rhombohedral AgCdAl8 (space group R3m, no. 160); r²SCAN; density 4.35 g/cm³; energy above the convex hull of competing phases 31 meV per atom; cohesion energy 3.25 eV atom⁻¹; DOS at the Fermi level 0.31 per eV per atom